Calculated properties

DFT-HSE06 run on Ti2CrCo [P4/mmm] (remark: doubtful: it includes the strain energy of another functional's geometry) finished: formation energy from the elements = 0.16 eV/atom
vdW-DF-cx run on SrMg2Ge2 [I4/mmm] finished: electronic density of states near the Fermi level (within about 0.4 eV) = 0.332 states/eV per atom
PET-OMat-S (machine-learned potential) run on HfNi4Hg [F-43m] finished: average volume per atom = 13.5 Å³ per atom
vdW-DF2 run on Ta5V5Cu2 [Pmmm], 1/1 superlattice (remark: doubtful: it includes the strain energy of another functional's geometry) finished: formation energy from the elements = 0.18 eV/atom
PET-MAD-S 1.6 (machine-learned potential) run on Cs2Cu2SSe [Amm2] finished: bulk modulus = 16 GPa
DFT-r2SCAN run on Al2Te3 [I41md] finished: formation energy from the elements = -0.54 eV/atom [experimental value: Al2Te3 (phase not stated): formation enthalpy -78 kcal/mol (298 K, combustion microbomb calorimetry)]
DFT-r2SCAN run on LiSmTe2 [R-3m] (remark: doubtful: the cell isn't fully relaxed) finished: net magnetic moment μ = 1.27 μ_B/atom
DFT-PBEsol run on ZnPbBi2 [P4/mmm] finished: average volume per atom = 26.7 Å³ per atom
OFR2 run on Hf4WRu [P4/mmm] finished: electronic density of states near the Fermi level (within about 0.4 eV) = 1.244 states/eV per atom
RPA@r2SCAN run on ZnAsP [R3m] (remark: doubtful: it includes the strain energy of another functional's geometry) finished: formation energy from the elements = 0.18 eV/atom
HISS run on La2VWN4 [Pmmm], 3/3 superlattice finished: calculated E_gap = 0.00 eV
DFT-r2SCAN run on Mn3Fe3Co2 [Pmm2], 1/1 superlattice finished: average volume per atom = 10.0 Å³ per atom